Relaxed structures from a DFT study of O3 adsorbed on bare Cu(110)

They can include metastable forms and reference structures, such as a clean host or a free molecule. Learned potentials proposed many of the starting structures, and made any amorphous part.

A slab (Cu72O3), relaxed in r2SCAN+rVV10 with the first 24 atoms held:
75
Lattice="10.07 0 0 0 10.6809 0 0 0 23" pbc="T T F"
Cu 1.259 1.78 5
Cu 3.776 1.78 5
Cu 6.294 1.78 5
Cu 8.811 1.78 5
Cu 1.259 5.34 5
Cu 3.776 5.34 5
Cu 6.294 5.34 5
Cu 8.811 5.34 5
Cu 1.259 8.901 5
Cu 3.776 8.901 5
Cu 6.294 8.901 5
Cu 8.811 8.901 5
Cu 0 0 6.259
Cu 2.518 0 6.259
Cu 5.035 0 6.259
Cu 7.553 0 6.259
Cu 0 3.56 6.259
Cu 2.518 3.56 6.259
Cu 5.035 3.56 6.259
Cu 7.553 3.56 6.259
Cu 0 7.121 6.259
Cu 2.518 7.121 6.259
Cu 5.035 7.121 6.259
Cu 7.553 7.121 6.259
Cu 1.247 1.758 7.499
Cu 3.779 1.757 7.501
Cu 6.301 1.757 7.497
Cu 8.813 1.751 7.506
Cu 1.247 5.362 7.498
Cu 3.778 5.363 7.5
Cu 6.301 5.363 7.497
Cu 8.813 5.369 7.505
Cu 3.774 8.901 7.526
Cu 6.308 8.901 7.526
Cu 1.247 8.901 7.551
Cu 8.814 8.901 7.599
Cu 0.009 3.56 8.722
Cu 2.534 3.56 8.698
Cu 5.018 3.56 8.706
Cu 7.547 3.56 8.715
Cu 2.507 7.124 8.772
Cu 5.042 7.136 8.77
Cu 7.569 7.149 8.837
Cu 10.057 7.154 8.849
Cu 10.057 10.648 8.849
Cu 2.507 10.678 8.773
Cu 5.042 10.665 8.77
Cu 7.569 10.653 8.837
Cu 1.315 1.849 10
Cu 3.764 1.829 10.033
Cu 6.254 1.848 9.987
Cu 8.81 1.85 9.991
Cu 1.315 5.272 9.998
Cu 3.764 5.291 10.032
Cu 6.254 5.272 9.985
Cu 8.81 5.271 9.989
Cu 1.193 8.9 10.135
Cu 3.827 8.901 10.092
Cu 6.311 8.9 10.099
Cu 8.803 8.899 10.635
Cu 2.542 0.097 11.236
Cu 5.029 0.116 11.178
Cu 0.011 3.562 11.198
Cu 2.526 3.561 11.227
Cu 5.03 3.561 11.215
Cu 7.54 3.562 11.193
Cu 2.542 7.023 11.235
Cu 5.029 7.004 11.178
Cu 7.4 0.274 11.319
Cu 0.114 0.35 11.341
Cu 0.114 6.766 11.342
Cu 7.4 6.843 11.32
O 2.533 8.9 11.624
O 8.809 7.575 12.161
O 8.808 10.223 12.159

A slab (Cu72O3), relaxed in rev-vdW-DF2 with the first 24 atoms held:
75
Lattice="10.204 0 0 0 10.8229 0 0 0 23.3059" pbc="T T F"
Cu 1.276 1.804 5.066
Cu 3.826 1.804 5.066
Cu 6.378 1.804 5.066
Cu 8.928 1.804 5.066
Cu 1.276 5.411 5.066
Cu 3.826 5.411 5.066
Cu 6.378 5.411 5.066
Cu 8.928 5.411 5.066
Cu 1.276 9.019 5.066
Cu 3.826 9.019 5.066
Cu 6.378 9.019 5.066
Cu 8.928 9.019 5.066
Cu 0 0 6.342
Cu 2.551 0 6.342
Cu 5.102 0 6.342
Cu 7.653 0 6.342
Cu 0 3.607 6.342
Cu 2.551 3.607 6.342
Cu 5.102 3.607 6.342
Cu 7.653 3.607 6.342
Cu 0 7.216 6.342
Cu 2.551 7.216 6.342
Cu 5.102 7.216 6.342
Cu 7.653 7.216 6.342
Cu 1.276 1.804 7.606
Cu 3.829 1.804 7.602
Cu 6.378 1.804 7.595
Cu 8.926 1.804 7.603
Cu 1.276 5.419 7.611
Cu 3.829 5.414 7.606
Cu 6.378 5.413 7.605
Cu 8.927 5.414 7.607
Cu 1.276 9.011 7.611
Cu 3.829 9.017 7.606
Cu 6.378 9.019 7.606
Cu 8.927 9.017 7.607
Cu 0.001 3.618 8.863
Cu 2.551 3.619 8.863
Cu 5.097 3.618 8.897
Cu 7.658 3.617 8.898
Cu 2.561 7.216 8.873
Cu 5.102 7.216 8.879
Cu 7.655 7.216 8.88
Cu 10.195 7.216 8.873
Cu 0.001 10.813 8.863
Cu 2.551 10.813 8.863
Cu 5.097 10.812 8.898
Cu 7.658 10.813 8.899
Cu 6.378 1.804 10.084
Cu 1.276 1.804 10.167
Cu 3.808 1.805 10.151
Cu 8.947 1.804 10.152
Cu 1.276 5.421 10.186
Cu 3.84 5.393 10.207
Cu 6.379 5.396 10.19
Cu 8.916 5.392 10.209
Cu 1.276 9.009 10.188
Cu 3.84 9.038 10.209
Cu 6.379 9.034 10.192
Cu 8.916 9.038 10.211
Cu 0.019 0.006 11.332
Cu 2.534 0.005 11.331
Cu 0.018 3.602 11.331
Cu 2.534 3.603 11.331
Cu 2.559 7.215 11.34
Cu 5.108 7.215 11.343
Cu 7.648 7.215 11.344
Cu 10.196 7.215 11.34
Cu 5.044 0.047 11.424
Cu 7.713 0.048 11.426
Cu 5.044 3.562 11.423
Cu 7.712 3.56 11.425
O 6.378 0.586 12.745
O 6.378 3.023 12.745
O 6.379 1.805 13.538

A slab (Cu72O3), relaxed in vdW-DF2 with the first 24 atoms held:
75
Lattice="10.6168 0 0 0 11.2608 0 0 0 24.2489" pbc="T T F"
Cu 1.327 1.877 5.271
Cu 3.981 1.877 5.271
Cu 6.636 1.877 5.271
Cu 9.289 1.877 5.271
Cu 1.327 5.63 5.271
Cu 3.981 5.63 5.271
Cu 6.636 5.63 5.271
Cu 9.289 5.63 5.271
Cu 1.327 9.384 5.271
Cu 3.981 9.384 5.271
Cu 6.636 9.384 5.271
Cu 9.289 9.384 5.271
Cu 0 0 6.599
Cu 2.655 0 6.599
Cu 5.308 0 6.599
Cu 7.963 0 6.599
Cu 0 3.753 6.599
Cu 2.655 3.753 6.599
Cu 5.308 3.753 6.599
Cu 7.963 3.753 6.599
Cu 0 7.508 6.599
Cu 2.655 7.508 6.599
Cu 5.308 7.508 6.599
Cu 7.963 7.508 6.599
Cu 1.327 1.877 7.919
Cu 3.985 1.877 7.912
Cu 6.636 1.877 7.893
Cu 9.287 1.877 7.913
Cu 1.327 5.642 7.925
Cu 3.984 5.634 7.918
Cu 6.636 5.631 7.919
Cu 9.287 5.634 7.919
Cu 1.327 9.372 7.925
Cu 3.984 9.381 7.918
Cu 6.636 9.384 7.92
Cu 9.287 9.381 7.919
Cu 0 3.768 9.208
Cu 2.654 3.769 9.208
Cu 2.668 7.508 9.224
Cu 5.308 7.508 9.23
Cu 7.964 7.508 9.232
Cu 10.603 7.508 9.224
Cu 0 11.246 9.208
Cu 2.654 11.246 9.208
Cu 5.302 3.772 9.259
Cu 7.97 3.771 9.26
Cu 5.302 11.242 9.26
Cu 7.97 11.243 9.261
Cu 6.636 1.877 10.444
Cu 1.327 1.877 10.588
Cu 3.954 1.878 10.56
Cu 9.318 1.877 10.561
Cu 1.327 5.65 10.613
Cu 4 5.607 10.646
Cu 6.637 5.604 10.624
Cu 9.271 5.606 10.648
Cu 1.327 9.364 10.615
Cu 4 9.408 10.648
Cu 6.637 9.411 10.626
Cu 9.271 9.408 10.65
Cu 0.033 0.004 11.769
Cu 2.623 0.003 11.768
Cu 0.032 3.751 11.768
Cu 2.623 3.752 11.768
Cu 2.669 7.507 11.779
Cu 5.32 7.507 11.783
Cu 7.953 7.507 11.784
Cu 10.603 7.507 11.779
Cu 5.194 0.057 11.893
Cu 8.079 0.058 11.895
Cu 5.194 3.698 11.892
Cu 8.078 3.696 11.894
O 6.636 0.606 13.153
O 6.636 3.15 13.153
O 6.637 1.878 13.979

A slab (Cu72O3), relaxed in rev-vdW-DF2 with the first 24 atoms held:
75
Lattice="10.204 0 0 0 10.8229 0 0 0 23.3059" pbc="T T F"
Cu 1.276 1.804 5.066
Cu 3.826 1.804 5.066
Cu 6.378 1.804 5.066
Cu 8.928 1.804 5.066
Cu 1.276 5.411 5.066
Cu 3.826 5.411 5.066
Cu 6.378 5.411 5.066
Cu 8.928 5.411 5.066
Cu 1.276 9.019 5.066
Cu 3.826 9.019 5.066
Cu 6.378 9.019 5.066
Cu 8.928 9.019 5.066
Cu 0 0 6.342
Cu 2.551 0 6.342
Cu 5.102 0 6.342
Cu 7.653 0 6.342
Cu 0 3.607 6.342
Cu 2.551 3.607 6.342
Cu 5.102 3.607 6.342
Cu 7.653 3.607 6.342
Cu 0 7.216 6.342
Cu 2.551 7.216 6.342
Cu 5.102 7.216 6.342
Cu 7.653 7.216 6.342
Cu 1.277 1.802 7.6
Cu 3.817 1.799 7.602
Cu 6.377 1.803 7.598
Cu 8.935 1.796 7.604
Cu 1.272 5.43 7.615
Cu 3.829 5.415 7.604
Cu 6.387 5.425 7.619
Cu 8.929 5.427 7.601
Cu 3.823 9.008 7.61
Cu 6.38 9.008 7.613
Cu 1.274 9.001 7.652
Cu 8.93 9.021 7.66
Cu 0.01 3.624 8.855
Cu 2.559 3.624 8.857
Cu 5.102 3.611 8.872
Cu 7.662 3.615 8.863
Cu 2.562 7.209 8.904
Cu 5.096 7.195 8.882
Cu 7.67 7.23 8.909
Cu 10.184 7.238 8.925
Cu 0.004 10.805 8.897
Cu 2.536 10.802 8.874
Cu 5.099 10.808 8.857
Cu 7.649 10.813 8.88
Cu 3.823 1.802 10.125
Cu 6.381 1.778 10.064
Cu 8.96 1.831 10.103
Cu 1.299 1.815 10.155
Cu 1.296 5.403 10.171
Cu 3.869 5.355 10.233
Cu 6.382 5.35 10.193
Cu 8.928 5.372 10.2
Cu 3.851 9.03 10.189
Cu 6.355 9.018 10.176
Cu 1.269 9.069 10.261
Cu 8.842 9.076 10.328
Cu 5.1 0.015 11.338
Cu 0.052 3.6 11.331
Cu 2.571 3.588 11.341
Cu 5.136 7.178 11.333
Cu 2.584 0.08 11.356
Cu 0.057 0.164 11.445
Cu 5.1 3.502 11.433
Cu 7.749 3.595 11.412
Cu 2.663 7.141 11.413
Cu 7.621 7.128 11.353
Cu 10.123 7.11 11.427
Cu 7.544 0.775 12.019
O 1.283 8.222 12.043
O 8.657 10.161 11.967
O 6.505 2.325 12.179

A slab (Cu72O3), relaxed in vdW-DF2 with the first 24 atoms held:
75
Lattice="10.6168 0 0 0 11.2608 0 0 0 24.2489" pbc="T T F"
Cu 1.327 1.877 5.271
Cu 3.981 1.877 5.271
Cu 6.636 1.877 5.271
Cu 9.289 1.877 5.271
Cu 1.327 5.63 5.271
Cu 3.981 5.63 5.271
Cu 6.636 5.63 5.271
Cu 9.289 5.63 5.271
Cu 1.327 9.384 5.271
Cu 3.981 9.384 5.271
Cu 6.636 9.384 5.271
Cu 9.289 9.384 5.271
Cu 0 0 6.599
Cu 2.655 0 6.599
Cu 5.308 0 6.599
Cu 7.963 0 6.599
Cu 0 3.753 6.599
Cu 2.655 3.753 6.599
Cu 5.308 3.753 6.599
Cu 7.963 3.753 6.599
Cu 0 7.508 6.599
Cu 2.655 7.508 6.599
Cu 5.308 7.508 6.599
Cu 7.963 7.508 6.599
Cu 1.329 1.875 7.909
Cu 3.967 1.87 7.913
Cu 6.634 1.882 7.907
Cu 9.299 1.866 7.912
Cu 3.985 5.628 7.912
Cu 6.652 5.646 7.939
Cu 1.324 5.654 7.928
Cu 9.288 5.652 7.91
Cu 3.974 9.37 7.92
Cu 6.637 9.367 7.912
Cu 1.321 9.36 7.983
Cu 9.297 9.389 7.986
Cu 0.013 3.781 9.2
Cu 2.667 3.773 9.209
Cu 5.313 3.755 9.237
Cu 7.972 3.762 9.224
Cu 5.293 7.467 9.226
Cu 2.63 11.236 9.23
Cu 5.306 11.242 9.202
Cu 7.955 11.243 9.212
Cu 2.668 7.495 9.259
Cu 7.994 7.542 9.271
Cu 10.593 7.536 9.289
Cu 0 11.237 9.27
Cu 6.646 1.819 10.463
Cu 3.989 1.874 10.538
Cu 9.341 1.92 10.494
Cu 1.363 1.894 10.577
Cu 6.636 5.542 10.626
Cu 1.357 5.629 10.588
Cu 9.284 5.594 10.625
Cu 3.995 9.387 10.602
Cu 6.573 9.362 10.564
Cu 4.04 5.554 10.691
Cu 1.31 9.476 10.713
Cu 9.1 9.506 10.869
Cu 2.701 0.11 11.808
Cu 2.686 3.729 11.789
Cu 0.082 3.764 11.764
Cu 7.896 7.406 11.795
Cu 5.341 7.461 11.774
Cu 5.289 11.241 11.77
Cu 0.108 0.217 11.942
Cu 5.287 3.611 11.92
Cu 8.129 3.767 11.888
Cu 2.809 7.414 11.88
Cu 10.446 7.408 11.886
O 1.316 8.451 12.431
O 9.03 10.741 12.452
Cu 7.843 0.908 12.563
O 6.814 2.511 12.637
